Simulation summary

We ran PBEsol on As substituting for Ge (9-fold site) in Ca5Ge3 (I4/mcm) (1 in 12) and found that its substitutional energy is -1.16 eV.

When Ni2AgCu5 (Pmm2) is calculated with EAM (force field), the mean atomic volume is 12.5 Å³ per atom.

When the (1 1 0) Mg2ZnN2 surface (I4/mmm) (11.1 Å slab) is calculated with HSE03, the electron affinity is 3.13 eV.

When the (100) surface of Sr2CaZn9 (C2/m) (9.0 Å film) is calculated with PBEsol, the electron work function is 3.04 eV.